Q: What does r²SCAN give for tetragonal Hf5 Pd3 in P4/mmm?
A: The density of states within about 0.4 eV of the Fermi energy is 0.728 states/eV per atom.

Q: What does r²SCAN give for TaTiCu3Ga in Amm2?
A: The density of states within about 0.4 eV of the Fermi energy is 0.873 states/eV per atom and the mixing energy relative to Ti2Cu3Ga and Ta2Cu3Ga in the Cmmm structure is 33.06 meV atom⁻¹.

Q: What does TPSS give for Hf_Ta in tetragonal Al2 Rh1 Ta1 in P4/mmm (substituted fraction x = 1/8)?
A: The density of states within about 0.4 eV of the Fermi energy is 0.330 states/eV per atom.

Q: What does optB86b-vdW+SOC give for tetragonal Ir4 Ni4 Pd1 in I4/mmm?
A: The density of states within about 0.4 eV of the Fermi energy is 1.506 states/eV per atom, the maximum site-projected spin moment is 0.296 Bohr magnetons and the largest single-atom μ_orb (magnitude) is 0.018 Bohr magnetons.